| Compound | Theory | Remark | Result |
|---|---|---|---|
| a-Ge–Si–Se (30 at.% Ge, 28 at.% Si and 42 at.% Se) | r2SCAN+rVV10 | a learned potential made the glass; this method failed its lab check; its conductivities tend to be low | vibrational thermal conductivity at 600 K in the Allen–Feldman model 0.227 W m-1 K-1 |
| amorphous Ge10Si5S85 | r2SCAN+rVV10 | a learned potential made the glass; its conductivities tend to be high | Cahill–Pohl κ_min at 300 K 0.32 W m-1 K-1; high-temperature k_min from the Cahill model 0.33 W m-1 K-1; longitudinal sound velocity v_l 2.55 km s⁻¹; v_T 1.40 km s⁻¹ |